DFT results

(100)-oriented MgLaPd$_2$Al surface [P4/nmm, no. 129], 10.7 Å thick film
functional: HISS
E$_{vac}$ − E$_F$: 3.46 eV